Computed values

Ag1 Bi1 In1 (Imm2); PBEsol (remark: doubtful); cell parameter along the c axis 10.58 angstrom